| Crystal | Space group | Case | Functional | Remark | Result |
|---|---|---|---|---|---|
| TaVSi2AsP | P4mm | - | AM05 | - | density of states within about 0.4 eV of the Fermi energy 0.282 states/eV per atom |
| Au12CuIn3 | Amm2, #38 | neutral In vacancy (V_{In}) (site 2 of 2), 32-atom host supercell | HSE | - | density of states within about 0.4 eV of the Fermi energy 0.262 states/eV per atom |
| Nb12Sb3Ta | Pmmm, #47 | Ti substitutional on Nb (Ti_{Nb}) (site 3 of 5), x_Ti = 8.33% | HSE | - | density of states within about 0.4 eV of the Fermi energy 0.635 states/eV per atom |
| As3Ca2La4N2 | I4/mmm, #139 | neutral La vacancy (V_{La}), 33-atom host supercell | LDA | - | density of states within about 0.4 eV of the Fermi energy 0.157 states/eV per atom |
| TiVC | I-4m2 | neutral C vacancy (next to 4 Ti and 2 V), 30-atom cell | r²SCAN | doubtful: the average over energy may be far from the value at the Fermi level itself, and can even change the other way | density of states within about 0.4 eV of the Fermi energy 0.692 states/eV per atom |
| Ag2Cl6Rh | R-3, #148 | neutral Rh vacancy (V_{Rh}), 36-atom host supercell | r²SCAN+rVV10 | - | density of states within about 0.4 eV of the Fermi energy 0.636 states/eV per atom |
| Ga2HfPd3 | P-3m1, #164 | - | GGA-PBEsol | - | density of states within about 0.4 eV of the Fermi energy 0.455 states/eV per atom |
| Mn3Al10 | P63/mmc | - | HSE03 | - | density of states within about 0.4 eV of the Fermi energy 0.373 states/eV per atom; spin polarization around the Fermi energy -2.83 %; largest atomic spin magnetic moment 3.465 μB |
| Au9Bi2La | C2/m, #12 | Si substitutional on Bi (Si_{Bi}), 1/6 substitution | GGA-PBEsol | - | density of states within about 0.4 eV of the Fermi energy 0.420 states/eV per atom |
| N7Nb4Ta3 | Amm2, #38 | - | rev-vdW-DF2 | - | density of states within about 0.4 eV of the Fermi energy 0.119 states/eV per atom |
| CoRh2Se4 | Fd-3m, #227 | - | HSE | - | density of states within about 0.4 eV of the Fermi energy 0.519 states/eV per atom |
| AlMo6 | C2/m, #12 | - | mBEEF | - | density of states within about 0.4 eV of the Fermi energy 0.642 states/eV per atom |
| Fe2Hf3Ni | P4/mmm, #123 | Pt substitutional on Ni (Pt_{Ni}), 1/4 substitution | HSE | doubtful: the average over energy may be far from the value at the Fermi level itself, and can even change the other way | density of states within about 0.4 eV of the Fermi energy 0.423 states/eV per atom |
| Pd4In3 | R-3 | Sn substituting for In, 1 in 12 | GGA-PBEsol | - | density of states within about 0.4 eV of the Fermi energy 0.352 states/eV per atom |
| C3Mo2W | P-62m, #189 | neutral antisite Mo on the W sublattice (Mo_{W}), 36-atom host supercell | r²SCAN+SOC | - | density of states within about 0.4 eV of the Fermi energy 0.199 states/eV per atom |
| Ta3Nb2TiC6 | P1 | neutral C vacancy (site 5 of 6), 24-atom cell | GGA-PBEsol | doubtful: it relaxed to a cell whose proportions differ from the given one's by over 8% | density of states within about 0.4 eV of the Fermi energy 0.328 states/eV per atom |
| Al3GaGe2Rh4 | Cm, #8 | - | GGA-PBEsol | - | density of states within about 0.4 eV of the Fermi energy 0.432 states/eV per atom; enthalpy of mixing ΔH_mix from the P-3m1 end members Rh2Ga2Ge and Rh2Al2Ge -1.411 meV atom⁻¹ |
| IrPt6Pd | P4/mmm | neutral Ir vacancy, 32-atom cell | WC | - | density of states within about 0.4 eV of the Fermi energy 1.452 states/eV per atom |
| Ca2Ga4IrPd3 | P-4m2, #115 | - | optB88-vdW | - | density of states within about 0.4 eV of the Fermi energy 0.429 states/eV per atom |
| N7Ti3Zr4 | P-1, #2 | neutral Zr vacancy (V_{Zr}) (site 1 of 2), 28-atom host supercell | MS1 | - | density of states within about 0.4 eV of the Fermi energy 0.298 states/eV per atom |
| RhRu2 | P3m1, #156 | Pd substitutional on Rh (Pd_{Rh}) (site 4 of 4), x_Pd = 25% | r²SCAN-L | - | density of states within about 0.4 eV of the Fermi energy 1.072 states/eV per atom |
| Al5Ga | P-3m1, #164 | Ge substitutional on Ga (Ge_{Ga}), 1/4 substitution | MS-PBEl | - | density of states within about 0.4 eV of the Fermi energy 0.411 states/eV per atom |
| As5Ga8N3 | I4/mmm, #139 | - | HSE | - | density of states within about 0.4 eV of the Fermi energy 0.287 states/eV per atom |
| PtTa | P4/nmm, #129 | neutral antisite Pt on the Ta sublattice (Pt_{Ta}), 32-atom host supercell | r²SCAN | - | density of states within about 0.4 eV of the Fermi energy 0.556 states/eV per atom |